Crystal; Space group; Case; Functional; Remark; Density of electronic states g(E) within roughly 0.2 eV on either side of the Fermi level [states/eV per atom]
Ag4 Au3 Sn2(001) surface; C2/m; 16.7 Å thick; DFT-HSE06; doubtful; 0.258